DFT results

At the r2SCAN+rVV10 level, AuGaTe4 [#12] shows a width of the hyperbolic region of 0.00 eV and an interband ε_2 averaged over 800–2500 nm of 47.

According to r2SCAN+rVV10, Rb2HgI4 [#11] has an atomic volume of 44.4 Å^3/atom.

At the r2SCAN level, MgZr2Ga9 [#123] shows an intraband plasma frequency of 5.90 eV, an RMS Fermi velocity of 7.68 ×10⁵ m/s, a product of resistivity and mean free path of 11.9 ×10⁻¹⁶ Ω m², a min. plasma freq. of 5.71 eV, a maximum plasma frequency of 5.99 eV and a resistivity scaling figure of merit ρλ for the best axis of 11.4 ×10⁻¹⁶ Ω m².

According to r2SCAN, Sr2Ni5Ga4 [#69] has a width of the hyperbolic region of 0.00 eV and an interband ε_2 averaged over 800–2500 nm of 42.

At the r2SCAN level, ZnMnAl4Se8 [C2] shows a magnitude of the Mn quadrupole coupling constant of 8.22 MHz and a highest pure quadrupole resonance frequency of manganese of 2.44 MHz.

According to r2SCAN, Mg2BN2Br [#15] has an elastic constant C44 of 34.7 GPa, an elastic constant C55 of 24.6 GPa, an elastic constant C66 of 26.7 GPa, an elastic constant C15 of 19.0 GPa, an elastic constant C25 of -0.4 GPa and an elastic constant C35 of -9.0 GPa.

At the r2SCAN level, RaB4S7 [#31] shows a computed minimum direct energy gap of 3.26 eV and a computed band gap with SOC of 3.21 eV.

At the r2SCAN level, ThPS [#129] (remark: metallic, and in good metals electrons carry most of the heat) shows a B/G of 2.03, a longitudinal wave velocity of 4.77 km/s, a S-wave velocity V_S of 2.60 km/s, a v_m of 2.90 km/s, a Debye temp. of 310 K and a minimum lattice thermal conductivity of 0.72 W/(m·K).